DFT results

Compound	Symmetry	Case	Method	Remark	Principal ¹¹B hyperfine value (smallest in size) [MHz]	Principal ¹¹B hyperfine value (middle in size) [MHz]	Principal ¹¹B hyperfine value (largest in size) [MHz]	Core-polarization part of the isotropic ¹¹B hyperfine coupling [MHz]
boron nitride	F-43m	B-site vanadium, charge 0, spin 1, about Td symmetry, nucleus: B with 4 N at 1.56 to 1.57 Å, 4.42 Å from the atom with the most spin, mean of 12 alike	HSE06	in a test radical the isotropic part was over 25% off the all-electron value	-0.27	-0.32	0.53	0.00
C	Fd-3m	Al on C's site next to B on C's site, charge +1, spin 1/2, about Cs symmetry, nucleus: B with 3 C at 1.53 Å and 1 Al at 1.92 Å, part of the defect, 3.13 Å from the atom with the most spin	HSE06	probably depends on the cell's size; in a test radical the isotropic part was over 25% off the all-electron value	-2.59	-4.78	-5.44	-1.19